Simulation summary

| formula | case | theory | remark | result |
|---|---|---|---|---|
| amorphous oxide of In and Ga in the atomic ratio 1:5 | O atom (neighbours Ga at 1.90 Å (which has 4 O), Ga at 1.93 Å (4 O), Ga at 1.97 Å (4 O); 1.5 Å from the defect) at an O vacancy (charge +2; the missing O was bonded to 3 Ga; nearest metals Ga at 1.4 Å, Ga at 2.2 Å, Ga at 2.4 Å, Ga at 3.4 Å and Ga at 3.5 Å) | r2SCAN with half a core hole | such values missed their lab check; a learned potential made the glass; the structure isn't a minimum in HSE06; includes a lasting rearrangement of the glass | O K-edge XANES onset shift (same atom, with defect minus without) 0.87 eV; ΔE$_{centroid}$ (O K-edge XAS, relative to the same atom without the defect) -0.07 eV |
| inward diffusion of O on N-terminated ε-TaN (10$\bar{1}$1) | 8 O adatoms per cell (9.5 per nm²), the least tightly bound one going from its lowest-energy adsorbed state to its lowest-energy absorbed state up to 2.15 Å deep, the rest staying on the surface | rev-vdW-DF2 + harmonic transition-state theory | not checked against measurements; the layer reconstructs the surface, and other reconstructions may be lower; metastable, as a structure with a displaced host atom lies lower; the highest saddle may be that of a move along the surface; the saddle leads to a state with a displaced host atom | decimal logarithm of the rate constant k in reciprocal seconds at 200 °C -10.0; decimal logarithm of the rate constant k in reciprocal seconds at 300 °C -5.9; decimal logarithm of the rate constant k in reciprocal seconds at 400 °C -3.1 |
| 4H-silicon carbide | C vacancy defect adjacent to a vanadium substitutional on Si, at h-C and h-Si lattice sites, total magnetization 1 μB for q = 0 and 0 μB for q = -1 | hybrid DFT (HSE06) | the spin is unsure; a lower electronic state was found; the carrier changes its orbital on the way; such barriers missed their lab check, and real ones can be far lower | classical electron capture barrier at charge 0 from the configuration coordinate diagram 0.22 eV; electron capture barrier from Marcus theory (initial charge state 0) 0.28 eV; Marcus barrier height for hole trapping at the defect with charge -1 0.47 eV |
| zinc blende Al$_{0.75}$Sc$_{0.25}$N co-doped with 8.33% Ca and 8.33% Zr on the cation sites | stress-free, Al$_{28}$Sc$_{12}$Zr$_{4}$Ca$_{4}$N$_{48}$ SQS supercell, one configuration | DFT-PBEsol | not checked against measurements | ΔE relative to wurtzite 118.2 meV per formula unit |
| adsorbed CH$_{3}$NC(CH$_{2}$)NCH$_{2}$ splitting into adsorbed CH$_{3}$NC(CH$_{2}$)N and CH$_{2}$ on θ-CuAl$_{2}$(101) (Al/Cu-terminated) | - | RPBE//rev-vdW-DF2 | not checked against measurements | ΔE of reaction with adsorbates at infinite separation -0.17 eV |
| Si-O bond rupture in the Si(C$_{6}$H$_{5}$)(OH)$_{2}$-OSiH$_{3}$ model cluster by HF$_{2}$⁻(aq), representing a low-k film or a silane monolayer | 3 additional explicit water molecules, 1 M etchant, associative mechanism | PBE0-D3(BJ)/SMD//B3LYP-D4 | this method missed its lab check | effective activation Gibbs energy at 25 °C (maximum rise above the lowest preceding minimum, reactants included) 50.7 kJ mol⁻¹; decadic logarithm of the Eyring–Polanyi rate per bond in s⁻¹ at 25 °C with etchant at 1 mol dm⁻³ 3.9 |
| reaction Ir(EtCp)(cod)* + O* → Ir(cod)* + cyclo[C(CH2CH3)(O)CHCHCHCH]* on Ir(211) | cod: 1,5-cyclooctadiene | RPBE//rev-vdW-DF2 | this method puts whole depositions too far uphill; an adsorbate's ring lies on the surface, and has nearly left its metal | ΔE of reaction with adsorbates at infinite separation -1.72 eV |
| AlCl3 adsorbed on Al-terminated RuAl(100) precovered with 1.9 tmm per nm² | 1.07 nm² cell, tmm: trimethylenemethane | optB88-vdW//rev-vdW-DF2 | the same calculation in rev-vdW-DF2 missed its lab check on clean surfaces | energy of adsorption (negative = exothermic) -2.64 eV; shift in adsorption energy vs. the clean surface (positive if weaker) -0.06 eV |